formula, case, functional, remark, result
H_i near the o-HfO2(100)/a-SiO2 interface, "6.4 Å inside a-SiO2 from interface 1, coordinated by 1 O (q = +1) or 1 Si (q = -1)", HSE06, "one site in one model; a metastable level; the H stays a proton, with its electrons on the stack's own atoms; its depth differs with its charge; this method missed its lab check", "ε(0/-1) above the valence band of orthorhombic-phase HfO2 3.73 eV; depth of the (0/-1) trap level below the conduction band edge of orthorhombic HfO2 2.30 eV; (0/-1) charge transition level above the a-SiO2 VBM 4.19 eV; E_c − E(0/-1), amorphous SiO2 3.28 eV"
H_i near the o-HfO2(100)/a-Al2O3 interface, "3.6 Å inside a-Al2O3 from interface 1, coordinated by 1 O (q = +1) or 2 Al (q = -1)", r²SCAN, one site in one model; a metastable level in HSE06; the same calculation in HSE06 missed its lab check, ε(0/-1) above the valence band of orthorhombic-phase HfO2 1.65 eV